* Sc3Zn2In (P4/mmm, #123): SevenNet-0 (machine-learned potential) elastic constant C44 19.92 GPa, Poisson's ratio (Hill average) 0.404, longitudinal speed of sound in a polycrystal 4.141 km/s, transverse speed of sound in a polycrystal 1.662 km/s, elastic Debye temperature 205.8 K
* zircon-type titanium orthosilicate: DFT-r2SCAN elastic constant C44 114.1 GPa, highest zone-centre vibration of the computed cell 1030 cm⁻¹, Poisson's ratio (Hill average) 0.303, longitudinal speed of sound in a polycrystal 9.957 km/s, transverse speed of sound in a polycrystal 5.291 km/s, elastic Debye temperature 825.1 K
* CaPd2Zn2 (I4/mmm, #139): PET-OMat-S (machine-learned potential) elastic constant C44 20.43 GPa, Poisson's ratio (Hill average) 0.397, longitudinal speed of sound in a polycrystal 3.809 km/s, transverse speed of sound in a polycrystal 1.574 km/s, elastic Debye temperature 197.9 K
* Mg2BeHg3Te6 (P3m1, #156): PET-OMat-S (machine-learned potential) elastic constant C44 12.47 GPa, Poisson's ratio (Hill average) 0.335, longitudinal speed of sound in a polycrystal 3.032 km/s, transverse speed of sound in a polycrystal 1.512 km/s, elastic Debye temperature 156.2 K
* CsK2Br3 (P-3m1, #164): PET-MAD-S 1.6+D3(BJ) (machine-learned potential) elastic constant C44 13.20 GPa, Poisson's ratio (Hill average) 0.273, longitudinal speed of sound in a polycrystal 2.794 km/s, transverse speed of sound in a polycrystal 1.562 km/s, elastic Debye temperature 152.9 K
* MnSb2 (I4/mcm): PET-OMat-S (machine-learned potential) elastic constant C44 18.09 GPa, highest zone-centre vibration of the computed cell 186.1 cm⁻¹, Poisson's ratio (Hill average) 0.093, longitudinal speed of sound in a polycrystal 2.817 km/s, transverse speed of sound in a polycrystal 1.887 km/s, elastic Debye temperature 223.7 K
* ordered Nb0.75Ta0.25Mo (P4/mmm, #123): MACE-MPA-0 (machine-learned potential) elastic constant C44 41.84 GPa, Poisson's ratio (Hill average) 0.370, longitudinal speed of sound in a polycrystal 5.878 km/s, transverse speed of sound in a polycrystal 2.669 km/s, elastic Debye temperature 349.0 K
* Ir2TiAl4 (R-3m, #166): PET-OMAD-S (machine-learned potential) elastic constant C44 47.70 GPa, Poisson's ratio (Hill average) 0.348, longitudinal speed of sound in a polycrystal 5.283 km/s, transverse speed of sound in a polycrystal 2.551 km/s, elastic Debye temperature 344.2 K
* ScRhCuZn (F-43m, #216): DFT-HSE06 elastic constant C44 54.02 GPa, Poisson's ratio (Hill average) 0.425
* Zr6PtAl2 (P-62m, #189): PET-OMAD-S (machine-learned potential) elastic constant C44 52.47 GPa, Poisson's ratio (Hill average) 0.304, longitudinal speed of sound in a polycrystal 4.756 km/s, transverse speed of sound in a polycrystal 2.526 km/s, elastic Debye temperature 307.8 K
* InSc3Ag2 (P4/mmm, #123): PET-MAD-S 1.6 (machine-learned potential) elastic constant C44 49.89 GPa, Poisson's ratio (Hill average) 0.301, longitudinal speed of sound in a polycrystal 4.295 km/s, transverse speed of sound in a polycrystal 2.291 km/s, elastic Debye temperature 277.3 K
* TaRhCo (P63/mmc, #194): MACE-MPA-0 (machine-learned potential) elastic constant C44 89.66 GPa, Poisson's ratio (Hill average) 0.325, longitudinal speed of sound in a polycrystal 5.613 km/s, transverse speed of sound in a polycrystal 2.860 km/s, elastic Debye temperature 396.3 K
* TiAgIn (P63/mmc, #194): PET-OMat-S (machine-learned potential) elastic constant C44 30.59 GPa, Poisson's ratio (Hill average) 0.298, longitudinal speed of sound in a polycrystal 4.256 km/s, transverse speed of sound in a polycrystal 2.281 km/s, elastic Debye temperature 283.9 K
* Ti4HfC4 (I4/m): GFN1-xTB (tight binding) elastic constant C44 99.36 GPa, Poisson's ratio (Hill average) 0.290, longitudinal speed of sound in a polycrystal 6.928 km/s, transverse speed of sound in a polycrystal 3.765 km/s, elastic Debye temperature 555.9 K
* MgHfPtZn (F-43m): BEEF-vdW elastic constant C44 71.16 GPa, Drude plasma energy (mean over directions) 3.953 eV, resistivity times mean free path, ρλ (mean over directions) 14.58 10⁻¹⁶ Ω m², Poisson's ratio (Hill average) 0.333, longitudinal speed of sound in a polycrystal 4.011 km/s, transverse speed of sound in a polycrystal 2.009 km/s
* ZrPt6Al (P4/mmm, #123): EAM (force field) elastic constant C44 35.85 GPa, Poisson's ratio (Hill average) 0.425, longitudinal speed of sound in a polycrystal 3.686 km/s, transverse speed of sound in a polycrystal 1.328 km/s, elastic Debye temperature 177.8 K